Compound, Space group, System, Theory, Remark, Result
sinoite (Si2N2O), -, "Si-site Al (AlSi), charge 0, spin 1/2, about C1 symmetry, nucleus: O with 2 Si at 1.61 to 1.64 Å, 2.64 Å from the atom with the most spin", hybrid DFT (HSE06), -, local p-channel spin population (PAW-sphere projection) 0.022 electrons
hydroxylated monoclinic HfO2 (-111) facet with 2.3 terminal OH and 2.3 μ-OH groups per nm², -, "surface Hf atom (bonded to 6 O, and to Cl of the adsorbate; 1.6 Å below the adsorbate-free surface's top heavy atom; one of 2 alike) beside intact adsorbed TaCl5, coverage 0.76 per nm²", r2SCAN ΔSCF on r2SCAN+rVV10 geometries, "its lab check passed, but had no case like this; its calibration, in a metal, may not carry over; a bond of the surface opens; less sure for a transition metal in a compound", Hf 4f7/2 XPS binding energy referred to the vacuum level of the surface before adsorption and calibrated to a single measured peak 21.53 eV
"hydroxylated α-cristobalite SiO2(101) (single silanols, 4.9 OH/nm²)", -, "band of the Si-O stretch of O bonded to Hf and Si (one mode per cell) at the reacting site after the step O-H* + Hf(OMe)4 → O-Hf(OMe)3* + MeOH, 1.6 nm² cell", DFT-PBEsol, the product may have lower forms, mean length of the bonds involved in the stretch 1.614 angstrom
amorphous InGaZnO4 (cooled at 270 K/ps), -, "In atom (bonded to 5 O; 3.62 Å from the defect) at an O vacancy holding two H (charge 0; as two H on metals; the missing O was bonded to 2 Ga and 1 Zn; nearest metals Zn at 1.8 Å, Ga at 2.0 Å, Ga at 2.2 Å, In at 3.6 Å and Zn at 3.7 Å)", LAK on r2SCAN geometries, "such values missed their lab check, which had only other elements; a learned potential made the glass; includes a lasting rearrangement of the glass", C_Q (e²qQ/h) of ¹¹⁵In -246 MHz
bare (0001) surface of α-Al2O3, -, "ordered monolayer of the carboxylic acid C5H10O2 (R-COOH → RCOO* + H*, R = butyl, H* on a surface anion), 3.41 molecules per nm², 2 per cell", r2SCAN+rVV10 on rev-vdW-DF2 geometries, "not checked against measurements; a surface atom has sunk, which raises the work function, and another form may be as low", monolayer formation energy per molecule from the uncoated substrate and the vapor (negative values favorable) -2.64 eV
gaseous SiBr, -, name: bromosilylidyne radical, ωB97M-V//ωB97X-D3(BJ), -, weight of Si-centered 3p orbitals in the relaxed anion's excess-electron orbital 91 %; weight of Br-centered 4p orbitals in the relaxed anion's excess-electron orbital 8 %; root-mean-square radius of the excess electron's orbital at the optimized anion geometry 2.0 angstrom
MoSi2-type Ti2Pd, I4/mmm, r2SCAN structure, r2SCAN with spin–orbit coupling, -, ballistic conductance per unit area across the (001) plane 0.574 ×10¹⁵ S/m²; ballistic conductance per unit area across the (100) plane 0.727 ×10¹⁵ S/m²; ballistic conductance per unit area across the (110) plane 0.708 ×10¹⁵ S/m²; ballistic conductance per unit area across the (101) plane 0.709 ×10¹⁵ S/m²; ballistic conductance per unit area across the (111) plane 0.704 ×10¹⁵ S/m²
ordered Ge0.25Si0.75, P-4m2, "Si-site Na (NaSi), an ordered alloy, on the 2g site with 2 Si + 2 Ge neighbours at a mean 2.38 Å, in the growth that favours it most, with chemical potentials relative to the elements of -0.42 eV for Na and 0 eV for Si", r2SCAN with HSE06 band edges, not converged with the cell's size; not checked against measurements, "formation energy (charge +1, Fermi level at VBM) 3.62 eV; formation energy (charge 0, Fermi level at VBM) 3.90 eV; formation energy (charge -1, Fermi level at VBM) 4.83 eV; formation energy (charge -2, Fermi level at VBM) 5.75 eV; formation energy ΔE_f with the Fermi level at the center of the bandgap 3.90 eV"
HfCl4 adsorbed on bare Ag(111), -, "coverage 0.87 per nm², intact", rev-vdW-DF2, the same calculation in r2SCAN+rVV10 missed its lab check, binding energy to the surface (negative if bound) -0.36 eV
reaction O2* → 2 O* on Si-terminated hexagonal MoSi2(10-11), -, -, harmonic transition-state theory on r2SCAN+rVV10//rev-vdW-DF2, the same calculation in rev-vdW-DF2 missed its lab check on barriers; it probably has a faster way to split, "log10(k_1/s⁻¹), forward step, T = 200 °C 12.7; log10(k_1/s⁻¹), forward step, T = 300 °C 12.7; log10(k_1/s⁻¹), forward step, T = 400 °C 12.8; log10 γ at 300 °C, γ = reaction probability per gas-surface collision 0.0"
Pca2_1 HfO2 (001) slab in vacuum (6 cation layers), -, "polar axis c, 1×2 cell, with 2 × (OH⁻ added on the positive face and H⁺ added on the negative face), doped with 2 Dy for Hf and 1 O vacancy per 52 Å² cell, dopants in the outermost cation layer at the polarization's positive face", r2SCAN+rVV10, not checked against measurements; includes a lasting rearrangement of the host; sensitive to the arrangement of H; the k-mesh can miss a band edge; 4f levels left out, ionisation energy of the positively polarised face 6.60 eV; ionization potential of the negatively polarized surface 5.44 eV; depth of the conduction band minimum below the vacuum level of the positive polar face 2.82 eV; electron affinity (EA) on the face with negative polarisation charge 1.65 eV; computed energy gap (counting any surface states) 3.78 eV
phosphorus solute at the Σ9 (114)[1-10] coincidence-site-lattice symmetric tilt boundary in bcc molybdenum, -, "most stable site, one solute atom per 0.84 nm²", DFT (r2SCAN), -, nearest Mo neighbor distance of the P solute 2.48 angstrom; Bader partial charge of the P impurity atom -1.21 e; phosphorus solute atomic volume from Voronoi analysis 13.9 Å^3
product complex of the gas-phase abstraction MoH2Cp2 + O → MoHCp2 + OH, -, triplet, PW6B95-D3(BJ)//ωB97X-D3(BJ), not checked against measurements, relative enthalpy at 298 K (vs. separated reactants) -348.4 kJ mol⁻¹
adlayer of dmbd on Ru(0001), -, "1.59 nm² cell, dmbd: 2,3-dimethylbutadiene", rev-vdW-DF2, "not checked against measurements; a forced packing, past saturation; lies above a mixture of thinner and denser layers in rev-vdW-DF2", "ΔE_ads per adsorbate (mean, 3.1 nm^-2, negative = exothermic) -1.56 eV"
N at the coincidence interface of Ru(0001) with N-terminated TiN(111), -, "one solute atom per 1.01 nm², matched at 16:13 surface cells, rotated by 13.9°, TiN strained by 0.3% and 0.3%", DFT (r2SCAN), "this method missed its lab check; an idealized interface, with no sites tried inside the TiN", "solute-induced change in the work of separation per solute atom in the Rice-Wang model, solute on the Ru side after fracture (negative = embrittling) -2.42 eV; Δ(2γ_int), solute on the Ru fracture surface -0.38 J m-2"
tetragonal (P42/nmc) Hf0.5Zr0.5O2 with Sm on 18.8% of the cation sites and compensating vacancies on 4.69% of the O sites, -, "stress-free, one quasi-random Hf13Zr13Sm6O61 cell", r2SCAN+rVV10, "not checked against measurements; the tetragonal cell is distorted, and is tetragonal only on average; nearer to cubic than to tetragonal", mean high-frequency relative permittivity 4.78
atomic N overlayer on the Al-Co co-terminated (110) face of CoAl, -, 0.91 nm² cell, r2SCAN+rVV10//rev-vdW-DF2, not checked against measurements; the energy of spin polarization is rev-vdW-DF2's; the program warned about an electronic state; the slab's lower magnetic state isn't used, "adlayer formation energy per adsorbate at 4.4/nm², with gas-phase N2 as the reference state -0.62 eV; adlayer formation energy per adsorbate at 6.6/nm², with gas-phase N2 as the reference state -0.48 eV"
an isolated pair of neutral Be and Zn atoms, -, "lowest electronic state found, relative to the separate atoms", scalar-relativistic Hartree-Fock, not checked against measurements, E_int at R = 0.35 Å 680.7 eV; E_int at R = 0.4 Å 491.6 eV; E_int at R = 0.45 Å 365.2 eV; E_int at R = 0.5 Å 274.7 eV; E_int at R = 0.6 Å 156.8 eV; E_int at R = 0.7 Å 91.57 eV
ordered Hf0.5Zr0.5O2, P2_1, "O-site P (PO), an ordered alloy, on the 2a site with 2 Zr + 1 Hf + 1 O neighbours at a mean 2.21 Å", hybrid DFT (HSE06), an unsure finite-size correction; the host's gap may be too narrow; not checked against measurements, charge-state transition level (5+/3+) referenced to the VBM 2.66 eV; charge-state transition level (5+/3+) under the CBM 3.08 eV
isolated neutral Mn–Re atom pair, -, "lowest electronic state found, spin-unrestricted", scalar-relativistic r2SCAN, -, number of unpaired electrons (n_α − n_β) at r = 0.7 Å 2; number of unpaired electrons (n_α − n_β) at r = 0.8 Å 2; number of unpaired electrons (n_α − n_β) at r = 0.9 Å 2; number of unpaired electrons (n_α − n_β) at r = 1 Å 2; number of unpaired electrons (n_α − n_β) at r = 1.1 Å 2; number of unpaired electrons (n_α − n_β) at r = 1.2 Å 2
diamond cubic Si, -, "Pt at a substitutional site (PtSi), charge +1, 1 unpaired electron, no free-carrier scattering, 1e20 defects/cm³, 300 K, relaxation-time approximation", HSE06 (partly with r2SCAN force constants) + T-matrix and Boltzmann transport, "the same calculation in r2SCAN missed its lab check on dopants that give free carriers; leaves out scattering by the defect's spin or reorientation; rough, as its electronic state depends on the k-points", frequency below which phonons carry 50% of the heat 4.2 THz; phonon mean-free-path threshold below which 50% of heat conduction occurs 50 nm
NH2OH binding to [Pt(H2O)4]²⁺ in water (giving [Pt(NH2OH)(H2O)3]²⁺ + H2O), -, "ligand, in any protonation state: hydroxylamine", PBE0-D3(BJ)/SMD//B3LYP-D4 with 12 explicit outer waters, the same calculation in ωB97M-V/SMD missed its lab check; the method's mean absolute error on like measurements is 2.2 log units, log10 of the association constant at 25 °C 13.4
Ir(acac)(CO) adsorbed on Si-terminated IrSi(011) (axes b < a < c), -, acac: acetylacetonate, rev-vdW-DF2, -, Bader charge on the adsorbate (net) -1.74 e; Δφ on adsorption at 1.57 nm² per adsorbate -0.37 eV; highest unscaled harmonic adsorbate frequency ω_max 3063 cm^-1
gas-phase dissociation InH2(tBu) → InH2 + tBu, -, -, PBE0-D3(BJ)//ωB97X-D3(BJ), not checked against measurements, BDE at 0 K 2.03 eV
"cubic SiC (3C, F-43m) with 3.12% of the carbon atoms replaced by antimony (1.5×10²¹ cm⁻³)", -, "periodic array of neutral dopants, at the undoped r2SCAN lattice, no spin-orbit coupling", DFT (r2SCAN), the same calculation in HSE06 missed its lab check; the Fermi level is uncertain, ε_F − ε_v 1.706 eV
"TiN(111)/Rh(111) contact (N-terminated rock-salt TiN, fcc Rh)", -, "listed from the bottom up, matched at 7:9 surface cells, strained by up to 0.9%, each crystal's close-packed rows turned from the last one's by 19°", DFT (r2SCAN), an idealized interface, interlayer spacing (between the lower TiN and the upper Rh) 1.89 Å; minimum N-Rh distance between the bottom TiN layer and the top Rh layer 1.98 angstrom; minimum Ti-Rh distance between the bottom TiN layer and the top Rh layer 2.93 angstrom
wurtzite AlN, P6_3mc, "interstitial C (C_i), charge 0, spin 1, about Cs symmetry, nucleus: N with 1 C at 1.31 Å and 2 Al at 1.81 to 1.86 Å, 1.31 Å from the atom with the most spin", DD-PBE0 on HSE06 geometries, the ground state is unsure, ¹⁴N isotropic hyperfine coupling constant 7.51 MHz; dipolar hyperfine coupling T of ¹⁴N (A∥ = A_iso + 2T) 9.14 MHz; ¹⁴N quadrupole coupling constant e²qQ/h 1.29 MHz; N↑ − N↓ in the atom's Voronoi cell 0.648 electrons
ScSi, Cmcm, "(131)-oriented surface, outer planes as cut: Sc/Sc/Si2/Sc at depths of 0.0/1.4/1.7/2.1 Å, axes: 4.0 × 9.9 × 3.7 Å", rev-vdW-DF2, not checked against measurements, work function 3.13 eV
CoSi2, Fm-3m, "freestanding 1.23-nm-thick (111)-oriented thin film, 12 atomic layers, both faces Si-terminated and cut 0.77 Å above the next Co layer, with 8.2 F atoms/nm² adsorbed in an ordered layer on the top face, 300 K, current along [10-1]", RPBE on rescaled r2SCAN geometries, not checked against measurements, ballistic conductance per unit width for a Fermi level shift of -0.2 eV 12.0 G₀/nm; ballistic conductance per unit width for a Fermi level shift of -0.1 eV 12.0 G₀/nm; ballistic conductance per unit width for a Fermi level shift of +0.1 eV 9.86 G₀/nm; ballistic conductance per unit width for a Fermi level shift of +0.2 eV 8.45 G₀/nm
BN, F-43m, "C on B's site, charge +1, no free-carrier scattering, 1e20 defects/cm³", PBEsol (partly with r2SCAN force constants) + T-matrix and Boltzmann transport, the same calculation in r2SCAN missed its lab check on dopants that give free carriers, average defect scattering rate of 3 THz phonons from mass contrast alone 0.00021 ns⁻¹; average defect scattering rate of 4 THz phonons from mass contrast alone 0.00070 ns⁻¹; average defect scattering rate of 6 THz phonons from mass contrast alone 0.0038 ns⁻¹; average defect scattering rate of 8 THz phonons from mass contrast alone 0.014 ns⁻¹; average defect scattering rate of 12 THz phonons from mass contrast alone 0.098 ns⁻¹; average defect scattering rate of 16 THz phonons from mass contrast alone 0.48 ns⁻¹
Hf-doped wurtzite Al0.75Sc0.25N with Hf on 6.25% of cation sites and charge-compensating vacancies on 2.08% of cation sites, -, "(0001) film at -3% biaxial strain, one quasi-random Al32Sc12Hf3N48 cell", DFT (r2SCAN), the same calculation in r2SCAN+rVV10 missed its lab check, thickness coupling coefficient kt² 8.9 %
beta-Si3N4, -, "Si-site Sb (SbSi), charge -1, Sb relaxed off the site, like an interstitial beside a vacancy, no free-carrier scattering, 1e20 defects/cm³, averaged over directions", PBEsol (partly with r2SCAN force constants) + T-matrix and Boltzmann transport, the same calculation in r2SCAN missed its lab check on dopants that give free carriers; the defect's scattering is probably a little low; this method makes the pure crystal's conductivity far too high, phononic thermal conductivity k_ph at 200 K 69.7 W/m·K; phononic thermal conductivity k_ph at 400 K 45.1 W/m·K; phononic thermal conductivity k_ph at 600 K 34.3 W/m·K